DFT results

crystal & space group & method & result \\
\hline
FeNaS₂ & Pna2₁, no. 33 & r2SCAN & enthalpy of formation -0.91 eV atom⁻¹ \\
Sr3InAs3 & Pnma & r2SCAN+rVV10 & mass density 4.89 g cm⁻³; decomposition energy ΔE_d (compound minus competing phases) -27 meV/atom; cohesive energy E_c 3.74 eV atom⁻¹ \\